DFT results

Sn₃Si (P4̄m2, no. 115)
functional: DFT (PBEsol)
remark: doubtful: the cell and its end members may not have kept one structure
mixing energy relative to Sn and Si in the I41/amd structure: 148.3 meV/atom